According to HSE06, a nanosheet of chromium(III) oxide chloride (CrOCl) (biaxial in-plane strain ε = +0.8%) has a largest single-site spin moment (m_max) of 2.935 Bohr magnetons.